We ran SevenNet-0 (machine-learned potential) on La2RuLi3 (space group R-3m) (remark: doubtful: the cell is unstable against strain in DFT) and found that its Voigt–Reuss–Hill shear modulus is 13.51 GPa, its E$_{VRH}$ is 37.53 GPa, its C$_{11}$ is 79.39 GPa, its C$_{12}$ is 68.63 GPa, its C$_{13}$ is 28.13 GPa and its C$_{33}$ is 98.85 GPa.
We ran GGA-PBEsol on CoSrS$_2$O$_8$ (space group C2/m) and found that its Voigt–Reuss–Hill shear modulus is 25.75 GPa, its E$_{VRH}$ is 67.24 GPa, its largest local magnetic moment (spin contribution) is 2.547 μ_B, its ν$_{VRH}$ is 0.305, its longitudinal sound velocity v$_l$ (polycrystalline) is 5.032 km/s and its transverse acoustic velocity v$_T$ in polycrystalline form is 2.663 km/s.
When AlN (P63mc) is measured, the shear modulus is 126 GPa (ceramic, hot-pressed) and the Poisson's ratio is 0.238 (ceramic). When AlN (hexagonal, P63mc) is measured, the Young's modulus is 345 GPa. When AlN (phase not stated) is measured, the Knoop hardness is 12 GPa (1 kg load). We ran r²SCAN on aluminum nitride (space group P4$_2$/mnm) and found that its Voigt–Reuss–Hill shear modulus is 108.2 GPa, its E$_{VRH}$ is 275.0 GPa, its energy relative to wurtzite is 32.08 meV per atom, its ν$_{VRH}$ is 0.271 and its theoretical Vickers hardness (H$_v$, empirical model) is 16.33 GPa.
We ran GGA-PBEsol on InTl$_2$Rb$_3$O$_6$ (space group C2/m) and found that its Voigt–Reuss–Hill shear modulus is 36.21 GPa, its E$_{VRH}$ is 95.08 GPa, its ν$_{VRH}$ is 0.313, its longitudinal sound velocity v$_l$ (polycrystalline) is 4.214 km/s and its transverse acoustic velocity v$_T$ in polycrystalline form is 2.199 km/s.
When B4AsP3 (space group P63mc) is calculated with PET-MAD-S 1.6 (machine-learned potential), the Voigt–Reuss–Hill shear modulus is 148.2 GPa, the E$_{VRH}$ is 340.3 GPa, the C$_{11}$ is 378.1 GPa, the C$_{12}$ is 71.44 GPa, the C$_{13}$ is 31.13 GPa and the C$_{33}$ is 426.3 GPa.
When AlGa$_2$P$_2$As (space group Cm) is calculated with PET-OMAD-S (machine-learned potential), the Voigt–Reuss–Hill shear modulus is 41.56 GPa, the E$_{VRH}$ is 105.1 GPa, the ν$_{VRH}$ is 0.264, the theoretical Vickers hardness (H$_v$, empirical model) is 6.276 GPa, the longitudinal sound velocity v$_l$ (polycrystalline) is 5.698 km/s and the transverse acoustic velocity v$_T$ in polycrystalline form is 3.228 km/s.
We ran SevenNet-l3i5 (machine-learned potential) on SrLiSb (space group P-6m2) and found that its Voigt–Reuss–Hill shear modulus is 16.36 GPa, its E$_{VRH}$ is 42.17 GPa, its C$_{11}$ is 61.39 GPa, its C$_{12}$ is 22.80 GPa, its C$_{13}$ is 19.68 GPa and its C$_{33}$ is 53.87 GPa.
We ran LDA on In$_2$AgPS$_2$ (space group I-4m2) and found that its Voigt–Reuss–Hill shear modulus is 20.26 GPa, its E$_{VRH}$ is 55.52 GPa, its C$_{11}$ is 107.9 GPa, its C$_{12}$ is 43.34 GPa and its C$_{13}$ is 62.37 GPa.